First-principles data

crystal; space group; functional; remark; result
ordered Ba0.5Sr0.5CaSn; P4mm; r²SCAN+rVV10; -; magnetization M 0.00 μB per atom
Sc2NS; P63/mmc; phonons alone in r²SCAN, at 300 K; -; electronic mean free path ℓ at T = 300 K calculated with r²SCAN 5.8 nm
ZnGaSbTe; R3m; r²SCAN+rVV10; -; magnetization M 0.00 μB per atom
LiNbRhIn; F-43m; DFT-r2SCAN; without LO-TO splitting; ω_max(Γ) 409 cm-1
Te4IBr; C2/m; rev-vdW-DF2; -; "ρ_calc 5.70 g/cc; formation energy with respect to competing phases -3 meV atom⁻¹"
B2S3; P-6c2; an independent-particle absorption spectrum (r²SCAN+rVV10, shifted to HSE06's gap); -; "birefringence Δn at 589 nm 0.751; RI at 589 nm 2.31; computed absorption onset relative to the band gap 0.00 eV"
CaRhH3; Pm-3m; DFT-r2SCAN; -; magnetization M 0.00 μB per atom
BaPdSb; P213; DFT-r2SCAN; -; "ρ_calc 6.68 g/cc; formation energy with respect to competing phases 40 meV atom⁻¹; cohesive energy per atom 3.89 eV/atom; total density of states (TDOS) at EF 0.28 per eV per atom"
PbBiHg2F7; P1; DD-r²SCANH with spin-orbit coupling; -; computed band-gap energy 5.39 eV
LaTe5; P4/nmm; r²SCAN+rVV10; -; ΔEf -0.78 eV/atom
CsAuS2; P4/mbm; DFT-HSE06; -; computed direct gap Eg^dir 2.46 eV
Sr2CuO3; Immm; rev-vdW-DF2; -; magnetization M 0.00 μB per atom
CsRaSb; Pnma; r²SCAN+rVV10; -; "ρ_calc 5.38 g/cc; cohesive energy per atom 2.69 eV/atom"
AgZnScS3; R3m; DFT-HSE06; -; computed band-gap energy 1.94 eV
CuZn2GaS4; Pmn21; DFT-r2SCAN; -; "ρ_calc 4.26 g/cc; formation energy with respect to competing phases 7 meV atom⁻¹; cohesive energy per atom 3.53 eV/atom"
LiTlS2; I4/mcm; DFT-r2SCAN; -; "ρ_calc 5.25 g/cc; cohesive energy per atom 2.94 eV/atom"